First-principles data

GFN1-xTB (tight binding) run on ordered Hf₀.₂₅Ti₀.₇₅O₂ in Cm, #8, -2.25% isotropic strain within the (001) plane finished: total energy per atom referenced to zero strain = 9.369 meV/atom, average in-plane stress (tensile positive) = -6.052 GPa
DFT (r2SCAN) run on hafnium zirconium vanadium oxide Hf₂ZrVO₈ in Cmmm, #65, -3.6% isotropic strain within the (001) plane (remark: doubtful) finished: total energy per atom referenced to zero strain = 38.69 meV/atom
MACE-MPA-0 (machine-learned potential) run on barium tin sulfide BaSnS₂ in P2₁/c, #14, -1% [010] uniaxial strain finished: total energy per atom referenced to zero strain = 0.328 meV/atom, σ (uniaxial, tension positive) = -0.346 GPa
DFT-PBE run on Cu2CdGeTe4 in I-4, +1.5% biaxial strain in the (110) plane, other dimensions held finished: total energy per atom referenced to zero strain = 4.151 meV/atom, average in-plane stress (tensile positive) = 1.448 GPa
AM05 run on ordered Mg₀.₇₅Cd₀.₂₅O in Pm3̄m, #221, -1% isotropic strain within the (111) plane finished: total energy per atom referenced to zero strain = 2.322 meV/atom, average in-plane stress (tensile positive) = -3.291 GPa
PET-OMat-S (machine-learned potential) run on In₂AlAsSb₂ in F222, #22, +3% isotropic strain within the (001) plane finished: total energy per atom referenced to zero strain = 11.46 meV/atom, average in-plane stress (tensile positive) = 2.356 GPa
MACE-MPA-0 (machine-learned potential) run on hafnium vanadium aluminum carbide Hf₃V₃Al₆C₁₀ in P3̄m1, #164, -1.5% isotropic strain within the (0001) plane finished: total energy per atom referenced to zero strain = 8.734 meV/atom, average in-plane stress (tensile positive) = -8.549 GPa
PET-OMat-S+D3(BJ) (machine-learned potential) run on cinnabar (HgS) in P3221, -3% biaxial strain in the (0001) plane, other dimensions held finished: total energy per atom referenced to zero strain = 8.261 meV/atom, average in-plane stress (tensile positive) = -2.049 GPa
PBE+D3(BJ) run on In₂Ga₂SSe₃ in R3m, #160, -1.6% isotropic strain within the (0001) plane finished: total energy per atom referenced to zero strain = 4.139 meV/atom, average in-plane stress (tensile positive) = -1.568 GPa
PET-OMat-S (machine-learned potential) run on GeMoO₅ in Pmn2₁, #31, +3% [010] uniaxial strain, lateral dimensions fixed finished: total energy per atom referenced to zero strain = 11.34 meV/atom, σ (uniaxial, tension positive) = 8.993 GPa
PET-MAD-S 1.6 (machine-learned potential) run on Al5P4As in Imm2, -2% uniaxial strain along [100] finished: total energy per atom referenced to zero strain = 3.297 meV/atom, σ (uniaxial, tension positive) = -2.545 GPa
PBE+D3(BJ) run on ordered PtTe₀.₅Se₁.₅ in P2/m, #10, (001) plane strained biaxially by +2%, remaining dimensions unchanged finished: total energy per atom referenced to zero strain = 12.06 meV/atom, average in-plane stress (tensile positive) = 4.457 GPa
GFN1-xTB (tight binding) run on SiGe in Pmm2, +1.5% biaxial strain in the (001) plane finished: total energy per atom referenced to zero strain = 3.654 meV/atom, average in-plane stress (tensile positive) = 1.655 GPa
SevenNet-0 (machine-learned potential) run on ordered TaAs₀.₅P₀.₅ in P6̄m2, #187, +1% [112̄0] uniaxial strain finished: total energy per atom referenced to zero strain = 0.743 meV/atom, σ (uniaxial, tension positive) = 1.419 GPa
PET-OMat-S (machine-learned potential) run on ordered Ta₀.₅Nb₀.₅N in P6̄m2, #187, +4.5% [112̄0] uniaxial strain finished: total energy per atom referenced to zero strain = 34.02 meV/atom, σ (uniaxial, tension positive) = 21.48 GPa
Stillinger-Weber (force field) run on Cd₄Zn₂Se₃Te₃ in Cm, #8, -3.6% [010] uniaxial strain, lateral dimensions fixed finished: total energy per atom referenced to zero strain = 9.914 meV/atom, σ (uniaxial, tension positive) = -3.228 GPa
MACE-MPA-0 (machine-learned potential) run on LuMnHg₂ intermetallic in P4/mmm, #123, +1% isotropic strain within the (100) plane finished: total energy per atom referenced to zero strain = 0.993 meV/atom, average in-plane stress (tensile positive) = 0.773 GPa
DFT (LDA) run on 24R-SiC in R3m, -0.75% uniaxial strain along [0001] finished: total energy per atom referenced to zero strain = 1.012 meV/atom, σ (uniaxial, tension positive) = -4.175 GPa
MACE-MPA-0 (machine-learned potential) run on magnesium tin oxide MgSnO₂ in P2₁/m, #11, +0.5% [010] uniaxial strain finished: total energy per atom referenced to zero strain = 0.055 meV/atom, σ (uniaxial, tension positive) = 0.207 GPa
DFT (LDA) run on aluminum(III) oxide (Al₂O₃) in R3m, #160, +1.6% [0001] uniaxial strain finished: total energy per atom referenced to zero strain = 2.568 meV/atom, σ (uniaxial, tension positive) = 5.919 GPa
PET-MAD-S 1.6 (machine-learned potential) run on ordered Ga₀.₂₅In₀.₇₅N in Pm, #6, +1% isotropic strain within the (001) plane finished: total energy per atom referenced to zero strain = 2.252 meV/atom, average in-plane stress (tensile positive) = 2.484 GPa
DFT (r2SCAN) run on hafnium titanium zirconium oxide HfTiZr₂O₈ in I4̄2m, #121, +0.75% isotropic strain within the (001) plane finished: total energy per atom referenced to zero strain = 2.002 meV/atom, average in-plane stress (tensile positive) = 3.851 GPa
GFN1-xTB (tight binding) run on GeSi3C4 in Cm, +3% shear strain between [001] and [010] finished: total energy per atom referenced to zero strain = 4.230 meV/atom, shear stress = 3.912 GPa
MACE-MPA-0+D3(BJ) (machine-learned potential) run on ordered Mg₀.₈₇₅Zn₀.₁₂₅O in P2/m, #10, -1.5% isotropic strain within the (010) plane finished: total energy per atom referenced to zero strain = 4.936 meV/atom, average in-plane stress (tensile positive) = -5.734 GPa